First-principles data

[r2SCAN+U] quadruple perovskite LaCu₃Fe₄O₁₂, (100) slab, outermost layer half a layer of Fe, subsurface 2 O: specific surface energy = 1.9 J m⁻²
[r2SCAN+rVV10 with HSE06 band edges] 2H-MoSe2 in P63/mmc, Se on Mo's site (remark: further charges may be stable; The perfect crystal gains by a distortion that a defect or a carrier set off in another calculation, so it is probably unstable at 0 K, and these numbers are for the undistorted form): E_ZPL (hole capture, initial charge -1) = 0.74 eV, relaxation energy for hole capture in charge state -1 = 0.03 eV, emission peak energy for radiative hole capture in charge state -1 = 0.71 eV, emission FWHM at 300 K for hole capture in charge state -1 = 0.09 eV
[RPA+ on HSE06's orbitals] yttria, interstitial sulfur diffusion, bixbyite, charge state +2 (remark: this method missed its lab check): energy barrier for migration in three dimensions = 1.29 eV
[HSE06] Sr₂PtSbO₆ in C2/m, #12, (100) slab, outermost layer Sr, subsurface O, from the bulk band edges (remark: The ionisation energy lies outside the usual range, so it may be wrong): EA = 0.5 eV